Formula, Space group, System, Theory, Upper cut-off frequency enclosing 50% of the integrated spectral thermal conductivity κ(ω) [1/cm], Upper cut-off frequency enclosing 90% of the integrated spectral thermal conductivity κ(ω) [1/cm]
RbMnP, "P4/nmm, no. 129", for T = 300 K, r²SCAN+rVV10, 50, 120